First-principles data

SnGeBi2Sb2Se8, atomically thin sheet / PBEsol (remark: doubtful) / work function: 5.49 eV
WMoGeSi3 in Amm2, (010) surface, 4.6 Å film / r2SCAN+rVV10 / work function: 4.50 eV
HfTi2N3(10-10) surface in P-3m1, No. 164, 5.4 Å thick / PBE / work function: 4.12 eV
NbWS3Se, neutral V_W defect in a sheet, periodic cell with 36 atoms / PBE (remark: doubtful) / work function: 5.86 eV
BaMgSi(100) surface in P4/nmm, No. 129, 11.5 Å thick / r2SCAN+rVV10 / work function: 2.94 eV
Pt2AgZn in P4/mmm, (110) surface, 4.0 Å film / PBEsol / work function: 5.21 eV
Ta3CN2(010) surface in Amm2, No. 38, 13.8 Å thick / PBE / work function: 4.41 eV
In(111) surface in Im-3m, No. 229, 10.7 Å thick / PBEsol / work function: 3.85 eV [observed: In (tetragonal, I4/mmm): work function = 4.12 eV]
YGa2(11-20) surface in P6/mmm, No. 191, 4.2 Å thick / PBE / work function: 4.04 eV
HfSeTe in P3m1, No. 156, atomically thin sheet, 2 ML / PBE+D3(BJ) / work function: 4.86 eV
InGa2Al3Te6, Zn_Ga defect in a sheet, site fraction 1/6 / PBEsol (remark: doubtful) / work function: 4.71 eV
MgO, (001)-cut slab, t ≈ 10 Å, outermost Mg atoms replaced with Ni / optB86b-vdW / work function: 4.75 eV